First-principles data

r²SCAN gives a-(Al$_{2}$O$_{3}$)$_{0.639}$(SiO$_{2}$)$_{0.279}$(SrO)$_{0.082}$ (remark: a learned potential made the glass) a static dielectric constant of 7.958.
r²SCAN gives a-As$_{29}$Sb$_{33}$S$_{38}$ (at.%) (remark: a learned potential made the glass) a static dielectric constant of 19.718.
r²SCAN predicts that amorphous Zr65Ta29La6 oxide (remark: a learned potential made the glass) has a static dielectric constant of 22.136.
r²SCAN gives a-Ge$_{23}$As$_{28}$Se$_{32}$S$_{17}$ (at.%) (remark: a learned potential made the glass) a static dielectric constant of 10.355.